{"formula": "Ta2AlC", "sg": "P63/mmc", "case": "Ag on C's site", "xc": "r2SCAN", "Ag magnetic moment [Bohr magnetons]": 0, "relaxation volume [Å³]": 20.3, "closest Ag-Ta contact [angstrom]": 2.46, "closest Ag-C contact [angstrom]": 3.09}